K2Li2SeS (space group Imma, orthorhombic) | DFT-PBEsol | GH: 17.46 GPa | Hill-averaged Young's modulus: 43.30 GPa | highest zone-center phonon frequency of the computed cell: 393.9 cm^-1 | alloy formation enthalpy from the P4/nmm parent compounds KLiSe and KLiS: 4.377 meV per atom | Poisson's ratio (Voigt–Reuss–Hill average): 0.240 | longitudinal wave velocity of the polycrystalline aggregate: 4.515 km s⁻¹